compound; space group; method; lowest optical phonon at the zone centre (negative if imaginary) [cm⁻¹]
YNiAs; P6₃/mmc; PET-OMat-S (machine-learned potential); 77.50